{"formula": "Br4INa", "sg": "C2/c", "xc": "r2SCAN+rVV10 shifted to the HSE06 gap", "refractive index at 589 nm (at 18° from c)": 1.68, "refractive index at 589 nm (at 11° from a)": 2.72, "refractive index at 589 nm (along b)": 2.84}
{"formula": "Cl6Cs2LaNa", "sg": "C2/m", "xc": "r2SCAN+rVV10", "distance to the next valence band [eV]": 0.00}